Computed values

According to rev-vdW-DF2, Ru(Me-amd)(CO)2 adsorbed on Ru(10-15) precovered with 23.6 B per nm² (1.69 nm² cell, Me-amd: N,N'-dimethylacetamidinate) (remark: this method missed its lab check on clean surfaces; the search may have missed a lower arrangement of the layer; it binds differently on the clean surface) has a change in adsorption energy from the clean surface (positive if weaker) of 0.15 eV.
According to optB88-vdW//rev-vdW-DF2, H2 adsorbed at Ir(111) with 2.5 nm⁻² of pre-adsorbed Me-amd (1.61 nm² cell, Me-amd: N,N'-dimethylacetamidinate) (remark: the same calculation in rev-vdW-DF2 missed its lab check on clean surfaces; the clean surface's cell may differ in width) has a change in adsorption energy from the clean surface (positive if weaker) of -0.07 eV.
According to rev-vdW-DF2, SiHCl3 adsorbed on Si-terminated tetragonal MoSi2(112) precovered with 2.4 (CH3)3CN per nm² (1.65 nm² cell) (remark: this method missed its lab check on clean surfaces; the clean surface's cell may differ in width) has a change in adsorption energy from the clean surface (positive if weaker) of 0.03 eV.
At the r2SCAN+rVV10//rev-vdW-DF2 level, CHOH adsorbed on Rh(111) precovered with 1.9 (EtCp) per nm² (1.57 nm² cell) (remark: the same calculation in rev-vdW-DF2 missed its lab check on clean surfaces; the slab's lower magnetic state isn't used; the clean surface's cell may differ in width) shows a change in adsorption energy from the clean surface (positive if weaker) of 0.12 eV.
According to optB88-vdW//rev-vdW-DF2, Mo(N(CH3)2)4 adsorbed on Mo(110) precovered with 9.1 CO per nm² (1.75 nm² cell) (remark: the same calculation in rev-vdW-DF2 missed its lab check on clean surfaces; an adsorbed state may be short-lived; it binds differently on the clean surface) has a change in adsorption energy from the clean surface (positive if weaker) of 0.95 eV.
At the rev-vdW-DF2 level, SiH4 on Ni/Si-terminated NiSi(111) with 1.7 preadsorbed CH2CHCH2 per nm² (1.16 nm² cell) (remark: this method missed its lab check on clean surfaces; it may split as it lands; it binds differently on the clean surface) shows a change in adsorption energy from the clean surface (positive if weaker) of -0.02 eV.
At the r2SCAN+rVV10//rev-vdW-DF2 level, SiH3N(CH3)2 adsorbed on Si-terminated CoSi2(111) precovered with 2.7 Me-amd per nm² (1.49 nm² cell, Me-amd: N,N'-dimethylacetamidinate) (remark: the same calculation in rev-vdW-DF2 missed its lab check on clean surfaces; an adsorbed state may be short-lived; the layer has a lower arrangement that the search missed; the clean surface's cell may differ in width; it binds differently on the clean surface) shows a change in adsorption energy from the clean surface (positive if weaker) of 0.68 eV.
According to optB88-vdW//rev-vdW-DF2, Al(CH3)3 on Al/Ni-terminated NiAl(110) with 7.5 preadsorbed CH3 per nm² (0.94 nm² cell) (remark: the same calculation in rev-vdW-DF2 missed its lab check on clean surfaces; the layer has a lower arrangement that the search missed; it binds differently on the clean surface) has a change in adsorption energy from the clean surface (positive if weaker) of 0.20 eV.
At the optB88-vdW//rev-vdW-DF2 level, MoO2Br2 adsorbed on Si-terminated Mo3Si(110) with 17.7 × 10¹⁴ atoms/cm² of predeposited Si (1.35 nm² cell) (remark: the same calculation in rev-vdW-DF2 missed its lab check on clean surfaces; the surface itself rearranges; an adsorbed state may be short-lived; it may split as it lands; the search may have missed a lower arrangement of the layer) shows a change in adsorption energy from the clean surface (positive if weaker) of 1.03 eV.